We ran PET-MAD-S 1.6 (machine-learned potential) on Ca<sub>2</sub>Si<sub>3</sub>C (space group #155) and found that its formation enthalpy is -0.16 eV atom⁻¹.

We ran GGA-PBEsol on Sb<sub>4</sub>S<sub>3</sub>Te<sub>3</sub> (space group #8) and found that its formation enthalpy is 0.05 eV atom⁻¹.

We ran GGA-PBE on ScZr<sub>3</sub>Si<sub>4</sub> (space group #44) and found that its formation enthalpy is -0.92 eV atom⁻¹.

When PtNiGeSi (space group P4mm) is calculated with revPBE (remark: doubtful: it includes the strain energy of another functional's geometry), the formation enthalpy is -0.29 eV atom⁻¹.